{"compound": "Al2S3", "space_group": "R-3c", "method": "DFT (r2SCAN)", "specific heat c_v at 298 K [J/g·K]": 0.709}
{"compound": "YScZn2Sn2 intermetallic", "space_group": "No. 194", "method": "DFT (r2SCAN)", "T_c using a Morel–Anderson pseudopotential μ* of 0.10 [K]": 0.00, "T_c using a Morel–Anderson pseudopotential μ* of 0.16 [K]": 0.00}
{"compound": "CoSrOSe", "space_group": "No. 186", "system": "600 K", "method": "DFT (r2SCAN)", "third- to second-order force ratio F_3/F_2 in percent at classical thermal displacements": 30, "four-phonon share of heat-carrying phonon scattering in per cent": 20, "percentage of lattice thermal conductivity from wave-like tunnelling": 3}
{"compound": "Cs2Cr2USe6 (cesium chromium uranium selenide)", "space_group": "No. 12", "system": "300 K", "method": "r2SCAN+rVV10", "third- to second-order force ratio F_3/F_2 in percent at classical thermal displacements": 19, "four-phonon share of heat-carrying phonon scattering in per cent": 7, "percentage of lattice thermal conductivity from wave-like tunnelling": 8}
{"compound": "ordered W0.5Mo0.5S2", "space_group": "No. 38", "method": "r2SCAN with spin–orbit coupling", "remark": "The undoped crystal's own electrons and holes change the coefficient by 10 μV/K or more up to 10¹⁸ per cm³ at 900 K, and the second set's often at heavier doping and lower temperature too. Those values hang on the gap, and on giving electrons and holes the same relaxation time. r2SCAN usually makes a gap too narrow. HSE06 gives these bands a gap of 1.49 eV", "thermoelectric power of the undoped crystal at 600 K with density-of-states scattering [μV/K]": 599, "thermoelectric power of the undoped crystal at 900 K with density-of-states scattering [μV/K]": 478}
{"compound": "ScSbTe3", "space_group": "No. 62", "system": "600 K", "method": "r2SCAN+rVV10", "κ_L [W/m-K]": 0.57, "phonon thermal conductivity of the isotopically pure crystal [W/m-K]": 0.57, "lattice thermal conductivity at a grain size of 100 nm [W/m-K]": 0.49, "lattice contribution to the thermal diffusivity [mm²/s]": 0.45, "C_V [MJ/(m³ K)]": 1.27, "anharmonic linewidth/frequency (heat-capacity-weighted, %)": 5.1}
{"compound": "Mg2MoO7Se", "space_group": "No. 4", "method": "DFT (r2SCAN)", "stiffness coefficient c11 [GPa]": 117, "stiffness coefficient c12 [GPa]": 33.6, "stiffness coefficient c13 [GPa]": 47.1, "stiffness coefficient c22 [GPa]": 59.1, "stiffness coefficient c23 [GPa]": 40.6, "stiffness coefficient c33 [GPa]": 120}
{"compound": "ordered CdTe0.25Se0.25S0.5", "space_group": "No. 121", "method": "r2SCAN and r2SCAN+rVV10", "largest electro-optic tensor element r_ij [pm/V]": 4.00, "maximum electro-optic figure of merit n³r [pm/V]": 63.9, "highest n³r normalized by the relative permittivity in the field direction [pm/V]": 6.51}